DFT-HSE06 predicts that KAlH2 (space group Cmcm) has a computed band gap Eg of 1.80 eV.

DFT-HSE06 predicts that YInS₂ (space group R3̄m) has a computed band gap Eg of 1.53 eV.

HSE03 predicts that Pd₃Cu₂In (space group P6̄m2) has a computed band gap Eg of 0.00 eV.

DFT-PBEsol gives MgSn₄Se₅ (space group C2/m) (on the lattice of MgPb4Se5) a computed band gap Eg of 0.00 eV.

evGW0@r2SCAN gives Mg₆SO₃Se₂ (space group P1) (at 3 GPa) a computed band gap Eg of 4.81 eV.

DSH gives HgZnSeS (space group Cc) (+2.4% uniaxial strain along [010], other dimensions held) a computed band gap Eg of 1.41 eV.

AM05 gives CoNiCuSn₂ (space group P3m1) a computed band gap Eg of 0.00 eV.

TASK gives MgAg₃B (space group P6₃/mmc) a computed band gap Eg of 0.00 eV.

HISS predicts that CaAuB (space group P6̄m2) has a computed band gap Eg of 0.00 eV.

DFT-PBEsol predicts that LiCd2InTe4 (space group I-42m) has a computed band gap Eg of 1.13 eV.

MS0 gives SrLaPSe (space group R3m) a computed band gap Eg of 1.49 eV.

PBEsol+D3 predicts that AlB4N5 (space group I-4) (at 8 GPa) has a computed band gap Eg of 3.83 eV.

DFT-HSE06 predicts that SrCaAg₂ (space group P4/mmm) has a computed band gap Eg of 0.00 eV.

r2SCAN+D4 gives Al₆PAs₃Sb₂ (space group P3m1) a computed band gap Eg of 0.96 eV.

DFT-HSE06 predicts that MnRh (space group Pmma) (remark: not the ground state; doubtful) has a computed band gap Eg of 0.00 eV.

rev-vdW-DF2 predicts that NbCu₂Pt (space group P4/mmm) has a computed band gap Eg of 0.00 eV.